DFT results

| Formula | Symmetry | System | Functional | Remark | Result |
|---|---|---|---|---|---|
| sphalerite-type AlN with In and Lu occupying 8.33% and 8.33% of the cation sublattice, respectively | - | unstressed, disorder represented by a single Al40In4Lu4N48 quasirandom cell | PBEsol | not checked against measurements | energy relative to the wurtzite phase 46.4 meV per formula unit |
| H-covered Si(001)-(2×1) with rebonded SB step edges, apart from the reacting sites | - | reaction Cl* + H* → HCl(g) (recombinative desorption) at the two atoms of the upper terrace's last dimer (Ge-Cl and Ge-H), 4.73 nm² slab cell | HSE06-D3(BJ)//r2SCAN+rVV10 with a ωB97M-V cluster correction | not checked against measurements | reaction energy (to the separated products) 2.25 eV |
| C | Fd-3m | interstitial C next to interstitial H, net spin 0 μB at charge +1 and 1 μB at charge 0 | DD-r2SCAN | - | transition level above valence band (+1/0) 1.10 eV; transition level below conduction band (+1/0) 4.49 eV |
| amorphous In-Ga-Zn oxide (In:Ga:Zn = 3:1:1) | - | O atom (neighbours Zn at 2.01 Å (which has 5 O), Zn at 2.07 Å (4 O), In at 2.11 Å (5 O), Zn at 2.13 Å (5 O)), defect-free, quenched sample 8, 1 eV broadening, energy scale calibrated to ZnO's measured peak | r2SCAN with a full core hole | not checked against measurements; a learned potential made the glass | peak cross-section of the O K-edge absorption (1st of 4 peaks) 1.11 Mb; peak cross-section of the O K-edge absorption (2nd of 4 peaks) 0.61 Mb; peak cross-section of the O K-edge absorption (3rd of 4 peaks) 0.44 Mb; peak cross-section of the O K-edge absorption (4th of 4 peaks) 0.48 Mb |
| reaction Ru(Me-amd)2(CO)2* → Ru(CH3NC(CH3)NCH2)(Me-amd)(CO)2* + H* on Ru(0001) precovered with 23.9 B per nm² | - | 1.59 nm² cell, Me-amd: N,N'-dimethylacetamidinate | rev-vdW-DF2 | this method missed its lab check on clean surfaces' barriers; the saddle has no imaginary mode on a rigid slab; the surface itself rearranges; the search may have missed a lower arrangement of the layer; the clean surface was searched harder than the layer; it binds differently on the clean surface | energy of the transition state less that on the clean surface, both relative to the gas 2.20 eV |
| MoN | Pnma | S migration by the interstitial mechanism, at rest S takes a site of N and pushes that atom out, in the fastest direction, along [010], under 1 bar each of H2S and H2, as if the solution stayed dilute and no compound formed | r2SCAN + harmonic transition-state theory | not checked against measurements; the defect's cell may have distorted, which slightly raises its energy; the small cell strains the interstitial, raising its energy; the barrier along one axis is at rougher settings; a lower path may have been missed | log10 of the permeability in atoms/(m s) (100 °C) -99.4; log10 of the permeability in atoms/(m s) (400 °C) -46.5; log10 of the permeability in atoms/(m s) (800 °C) -21.9 |
| (100) surface of β-ZrF4 with one ZrF4 unit added | - | reaction Zr* + 4 F* + 3 iPrOH(g) → ZrF(OiPr)3(g) + 3 HF(g) at the added Zr atom (originally bonded to 6 F), lateral cell area of 1.54 nm² | rev-vdW-DF2//r2SCAN+rVV10 | r2SCAN+rVV10 missed its lab check on which materials etch | overall reaction energy per atom removed 2.51 eV |
| ordered Hf0.5Zr0.5O2 | Pc | hafnium-site rhodium (RhHf), polar orthorhombic phase, Hf and Zr in alternate (001) planes, charge -2, spin 1/2, about C1 symmetry, nucleus: O with 2 Zr at 2.05 to 2.17 Å and 1 Hf at 2.09 Å, 2.64 Å from the atom with the most spin | HSE06 | - | principal ¹⁷O hyperfine value (smallest in size) -17.0 MHz; principal ¹⁷O hyperfine value (middle in size) -17.1 MHz; principal ¹⁷O hyperfine value (largest in size) -29.9 MHz; core-polarization part of the isotropic ¹⁷O hyperfine coupling 2.96 MHz |
| a-In-Ga-O (cation ratio In:Ga = 1:5) | - | Ga atom (bonded to 5 O at 1.89 to 2.29 Å), defect-free, melt-quenched sample 8 | r2SCAN | such values missed their lab check; a learned potential made the glass | quadrupole coupling C_Q of ⁷¹Ga -14.5 MHz; field-gradient asymmetry η 0.31 |
| the gas-phase ligand exchange Mo(CH2CHCH2)Cp(CO)2 + BCl3 → MoCpCl(CO)2 + BCl2CH2CHCH2 | - | - | ωB97X-D3(BJ) | - | Mo-C distance (reacting bond in the first reactant) 2.20 Å; Mo-C Mayer bond order (reacting bond in the first reactant) 1.98; Hirshfeld charge on the Mo in the first reactant 0.38 e; B-Cl distance (reacting bond in the second reactant) 1.74 Å; B-Cl Mayer bond order (reacting bond in the second reactant) 1.33; Hirshfeld charge on the B in the second reactant 0.16 e |
| tantalum heminitride | P-31m | argon trapped by the nitrogen vacancy, the lowest of the inequivalent N sites, Ar next to 4 Ta and 2 N, host Ta displaced off the lattice sites, including the vacancy's formation, Ar taken from Ar gas, removed N referred to the pure element | r2SCAN | not checked against measurements | solution energy (without zero-point energy) 13.92 eV; solution energy (with zero-point energy) 13.98 eV |
| β-Si3N4(0001) with 6.0 NH2/nm² and 6.0 NH/nm² | - | band of the wag of NH2 bonded to Hf and Si (mixed with the twist of NH2 bonded to Hf and Si; the higher in wavenumber of 2 such; one mode per cell) at the reacting site before the step N-HfCl(NH2)2* + NH3 → N-Hf(NH2)3* + HCl (earlier: HfCl4 binds at N-H and loses Cl as HCl, then NH3 replaces the grafted group's Cl with NH2, releasing HCl (twice)), lateral cell size 1.5 nm² | PBEsol | not checked against measurements | infrared intensity (per cell, field normal to the surface) 19 km/mol |